compound	space group	system	theory	result
InGaZnO4	P2/m	N on O's site, Ga and Zn ordered in rows, charge 0, spin 1/2, on the O site with 2 Ga and 2 Zn at a mean 2.03 Å, about Cs symmetry, nucleus: O with 1 Zn at 2.00 Å and 3 In at 2.15 to 2.16 Å, 2.93 Å from the atom with the most spin	HSE	N$_p$↑ − N$_p$↓ in the atom's PAW sphere 0.019 electrons
gaseous FeF(CO)4	-	name: tetracarbonylfluoroiron	ωB97X-D3(BJ)	zero-point energy 0.950 eV